CoVSi (Pnma) (+5.4% shear deformation between [100] and [010]) was studied in vdW-DF-cx, where its DOS near E_F (about ±0.4 eV) equals 0.739 states/eV per atom.
W₃TaSSe₇ (P3m1) ([112̄0] axis strained uniaxially by -1%) was studied in r2SCAN+rVV10, where its DOS near E_F (about ±0.4 eV) equals 0.199 states/eV per atom.
Within PBEsol, Cu5Ag5Sn2 (Pmmm) (on the lattice of Ag5Pd5Sn2) is found to have a DOS near E_F (about ±0.4 eV) of 0.302 states/eV per atom.
Tl₂BaO₄ (Cmcm) ([001] axis strained uniaxially by +1.5%) was studied in OFR2, where its DOS near E_F (about ±0.4 eV) equals 0.258 states/eV per atom.
Pt₃Pd₃Ge₈ (P2/m) (P2/m ordering, 100% unlike pairs) was studied in r²SCAN, where its DOS near E_F (about ±0.4 eV) equals 0.333 states/eV per atom.
Nb3Si5C8 (P3m1) (+2.4% uniaxial strain along [1-100], other dimensions held) was studied in WC, where its DOS near E_F (about ±0.4 eV) equals 0.347 states/eV per atom.
Within rev-vdW-DF2, Al₅CoRu₅Nb (I4̄m2) (at p = 9 GPa) is found to have a DOS near E_F (about ±0.4 eV) of 0.549 states/eV per atom.
Within SOGGA11, NiPt₅As (P4/mmm) is found to have a DOS near E_F (about ±0.4 eV) of 1.075 states/eV per atom and a largest local spin magnetic moment μ_spin of 0.871 Bohr magnetons.
BiPd₁₂Mn₂Sb (I4/mmm) (FM state) was studied in r²SCAN, where its DOS near E_F (about ±0.4 eV) equals 0.611 states/eV per atom, its spin polarization around the Fermi energy equals -1.78 % and its largest local spin magnetic moment μ_spin equals 4.208 Bohr magnetons.
TaMo3O8 (R-3) (on the lattice of TaRu3O8) was studied in PBEsol, where its DOS near E_F (about ±0.4 eV) equals 0.494 states/eV per atom and its spin polarization around the Fermi energy equals 19.02 %.
Al₆Rh₂PtCo₂Ru (Pmm2) was studied in r2SCAN+rVV10, where its DOS near E_F (about ±0.4 eV) equals 0.323 states/eV per atom.
Al6N3As2Sb (Cm) was studied in r²SCAN (remark: doubtful), where its DOS near E_F (about ±0.4 eV) equals 0.110 states/eV per atom.
Within TM, MnO₄ (P2/m) (spin-restricted) is found to have a DOS near E_F (about ±0.4 eV) of 0.660 states/eV per atom.
Within MS0, FeMn₅C₂ (Pmn2₁) (at p = 2 GPa) is found to have a DOS near E_F (about ±0.4 eV) of 1.045 states/eV per atom.
Al₃Zr₅ (I4/mcm) was studied in BEEF-vdW (remark: doubtful: the average over energy may be far from the value at the Fermi level itself, and can even change the other way), where its DOS near E_F (about ±0.4 eV) equals 1.113 states/eV per atom.
Within r²SCAN, Gd2Mn2O7 (C2/m) is found to have a DOS near E_F (about ±0.4 eV) of 0.223 states/eV per atom, a spin polarization around the Fermi energy of 100 % and a largest local spin magnetic moment μ_spin of 6.781 Bohr magnetons.